Computed values

* gaseous SiFCl2Br⁻, doublet, anion of: bromodichlorofluorosilane: ωB97X-D3(BJ) θ(Br–Si–F) 94 °, θ(Cl–Si–Cl) 100 °, smallest angle subtended at silicon by its chlorine and fluorine neighbours 96 °, largest Cl–Si–F bond angle 103 °